First-principles data

## thallium indium disulfide-III, temperature: 600, bands: hse06, carriers: electrons, doping: 19
AMSET without the carriers' screening of phonons (r2SCAN's bands fitted to HSE06's, with spin-orbit coupling) results
AMSET electron drift mobility at T = 600 K: 25 cm2/V·s
μe (AMSET, 600 K, second-best axis): 27 cm2/V·s
polar optical phonon (POP) fraction of intrinsic electron scattering at 600 K: 99 %
polar optical phonon scattering rate of electrons in the pure crystal at 600 K: 197.9 per ps
electron drift mobility μ computed using AMSET at a carrier density of 10¹⁹ cm⁻³ and 600 K: 24 cm2/V·s
AMSET n-type conductivity at 600 K for n = 10¹⁹ cm⁻³: 39 S/cm

## Ag2AlBSe4 (I-4)
AMSET without the carriers' screening of phonons (r2SCAN's bands fitted to HSE06's, with spin-orbit coupling) results
AMSET electron drift mobility at T = 600 K: 133 cm2/V·s
(S²σ)_max (n-type, T = 600 K, AMSET): 5.0 μW/(cm K²)
Seebeck coefficient calculated with AMSET at 600 K and an electron concentration of 10¹⁹ cm⁻³: -175 μV/K
zT_max (n-type, 600 K, assumed κ_lat): 0.25
μe (AMSET, 600 K, second-best axis): 127 cm2/V·s
polar optical phonon scattering rate of electrons in the pure crystal at 600 K: 65.1 per ps

## Tl3InTe4 (I-42m), temperature: 600, bands: hse06, carriers: electrons, doping: 19
AMSET without the carriers' screening of phonons (r2SCAN's bands fitted to HSE06's, with spin-orbit coupling) results
AMSET electron drift mobility at T = 600 K: 89 cm2/V·s
μe (AMSET, 600 K, second-best axis): 70 cm2/V·s
polar optical phonon (POP) fraction of intrinsic electron scattering at 600 K: 97 %
polar optical phonon scattering rate of electrons in the pure crystal at 600 K: 100.1 per ps
electron drift mobility μ computed using AMSET at a carrier density of 10¹⁹ cm⁻³ and 600 K: 82 cm2/V·s
AMSET n-type conductivity at 600 K for n = 10¹⁹ cm⁻³: 134 S/cm

## KTlIn2TeSe3 (P21), temperature: 600, bands: hse06, carriers: electrons, doping: 19
AMSET without the carriers' screening of phonons (r2SCAN's bands fitted to HSE06's, with spin-orbit coupling) results
AMSET electron drift mobility at T = 600 K: 10 cm2/V·s
μe (AMSET, 600 K, second-best axis): 7 cm2/V·s
polar optical phonon (POP) fraction of intrinsic electron scattering at 600 K: 97 %
polar optical phonon scattering rate of electrons in the pure crystal at 600 K: 321.8 per ps
electron drift mobility μ computed using AMSET at a carrier density of 10¹⁹ cm⁻³ and 600 K: 10 cm2/V·s
AMSET n-type conductivity at 600 K for n = 10¹⁹ cm⁻³: 16 S/cm